Simulation summary

Calculations on Al on B's site next to O on N's site in h-BN (P63/mmc) (at the measured lattice, charge 0, spin 1/2, about Cs symmetry, nucleus: B with 3 N at 1.44 to 1.45 Å, 2.51 Å from the atom with the most spin, mean of 2 alike) with DFT-HSE06 yield a ¹¹B quadrupolar coupling constant C_Q of 3.64 MHz, an EFG asymmetry parameter η of 0.04, a ∫(ρ↑ − ρ↓) dV over the atom's Voronoi cell of 0.012 electrons and a PAW-sphere p spin population of the atom of 0.005 electrons.
Calculations on the etch step (*Si)GeH3 + *Ge-H → *Si + *Ge + GeH4(g) (GeH4 leaving, with a neighbour's H; once the site has reacted with 2 H2) on H-terminated Si0.5Ge0.5(100)-(2×1) with one H per dimer atom (at the Ge that starts bonded to H at 1.53, H at 1.53, H at 1.54 and Si at 2.40 Å, whose 2.40 Å bond breaks, 1.22 nm² cell) with transition-state theory on RPBE//r2SCAN+rVV10 (remark: r2SCAN+rVV10 missed its lab check on barriers; one random arrangement of the alloy) yield a log₁₀[k(25 °C)/s⁻¹] for the barrier-crossing step of -9.0, a log₁₀[k(250 °C)/s⁻¹] for the barrier-crossing step of 0.8 and a log₁₀[k(600 °C)/s⁻¹] for the barrier-crossing step of 6.0.
With PBEsol on HSE06 geometries, we obtain for the Li_{Zn}–Li_{Zn} complex in wurtzite ZnO (P6_3mc) (charge -1, spin 1/2, about C1 symmetry, nucleus: Zn with 4 O at 1.95 to 1.98 Å, 1.98 Å from the atom with the most spin) (remark: the isotropic part lacks core polarization) a ⁶⁷Zn Fermi contact parameter a of -16.2 MHz and a ⁶⁷Zn dipolar hyperfine coupling T (A∥ = a_iso + 2T) of -2.45 MHz.
With DFT-r2SCAN, we obtain for an O atom (bonded to 2 In and 2 Zn; 3.56 Å from the defect) at an O vacancy holding two H (charge 0; as two H on metals; the missing O was bonded to 1 In and 3 Zn; nearest metals Zn at 1.9 Å, Zn at 2.0 Å, In at 2.1 Å, Zn at 2.7 Å and Zn at 2.9 Å) in amorphous InZnO_x (In/Zn = 1/2) (remark: such values missed their lab check; a learned potential made the glass) a C_Q (e²qQ/h) of ¹⁷O of -2.30 MHz and an EFG asymmetry parameter η of 0.41.
Calculations on an isolated 3.96 nm thick (0001) slab of Co (P6_3/mmc) (20 atomic layers) with r2SCAN on rescaled PBEsol geometries (remark: this method missed its lab check on elements' work functions) yield an electron work function of 4.96 eV.
Calculations on Hf on La's site next to a vacancy of La in hexagonal La2O3 (P-3m1) (charge +1, spin 1/2, about C1 symmetry) with PBEsol on HSE06 geometries (remark: a lower, rearranged state exists) yield a net unpaired spin on all hafnium atoms combined of 0.00 electrons, a net unpaired spin on all lanthanum atoms combined of 0.01 electrons and a net unpaired spin on all oxygen atoms combined of 0.99 electrons.
With r2SCAN on r2SCAN+rVV10 geometries, we obtain for a C atom (bonded to 2 F and C; one of 2 alike) of intact adsorbed hexafluorobutadiene on fluorinated monoclinic HfO2(-111), with 18.3 F per nm² (coverage 0.76 per nm²) (remark: the surface is metastable, as it has a lower form) a ground-state Bader charge of C of 1.09 e, a Bader charge of C with the core hole (hole charge included) of 0.30 e, an extra electrons in the adsorbate's Bader volumes with the core hole relative to the ground state (overestimate of charge transfer) of 0.05 and a range of initial-state C 1s core-level shifts among like atoms (max − min) of 0.32 eV.
Calculations on the reaction Al(C2H5)2(hfac)* → Al(C2H5)2* + hfac* on Al/Cu-terminated η2-CuAl(001) (axes b < c < a) (hfac: hexafluoroacetylacetonate) with harmonic transition-state theory on optB88-vdW//rev-vdW-DF2 (remark: the same calculation in rev-vdW-DF2 missed its lab check on barriers; a lower path, on which other bonds change too, may exist; only an estimate, as no saddle converged) yield a log10(k_1/s⁻¹), forward step, T = 200 °C of -4.3, a log10(k_1/s⁻¹), forward step, T = 300 °C of -1.1, a log10(k_1/s⁻¹), forward step, T = 400 °C of 1.2, a log10 of the reverse rate constant in s⁻¹ at 300 °C, per site at unit coverages of 4.5 and a log10 of the reactive sticking coefficient at 300 °C of 0.0.
With DFT-HSE06, we obtain for In_{Sn} in rutile SnO2 (charge +1, spin 1, about C2v symmetry, nucleus: Sn with 6 O at 2.06 to 2.07 Å, 3.73 Å from the atom with the most spin, mean of 2 alike) a ∫(ρ↑ − ρ↓) dV over the atom's Voronoi cell of 0.000 electrons.
Calculations on an O atom (bonded to 3 In; 3.38 Å from the defect) at interstitial H (charge +1; as a hydroxyl; nearest metals In at 2.6 Å, In at 2.7 Å, In at 2.8 Å, In at 2.9 Å and In at 2.9 Å) in amorphous In2O3 (a-In2O3) with DFT-r2SCAN (remark: not checked against measurements; a learned potential made the glass; without the cell's charged background, about 0.2 eV higher per unit of positive charge; with the core hole its sign may differ) yield an initial-state oxygen 1s core-electron binding energy minus its mean value in the film without defects of -0.40 eV and an initial-state oxygen 1s core-electron binding energy minus that of the same atom without the defect of 0.13 eV.
Calculations on the Mg_{Si}–P_{C} complex in 4H-SiC (4H polytype, charge 0, spin 1/2, on the quasi-cubic site of C and the quasi-cubic site of Si, about Cs symmetry, nucleus: C with 3 Si at 1.85 to 1.88 Å and 1 Mg at 2.13 Å, with the most spin) with DD-PBE0 on HSE06 geometries yield an isotropic ¹³C hyperfine coupling constant of 41.5 MHz, a dipolar part of the ¹³C hyperfine interaction, (A∥ − A_iso)/2 of 47.5 MHz and a ∫(ρ↑ − ρ↓) dV over the atom's Voronoi cell of 0.496 electrons.
Calculations on O3(ads) on freestanding ML-MoSe2 (coverage 0.66 per nm², intact) with r2SCAN+rVV10 (remark: not checked against measurements; the gap nearly closes, so it's sensitive to the cell and method) yield an E_slab+ads − E_slab − E_ads,free of -0.33 eV.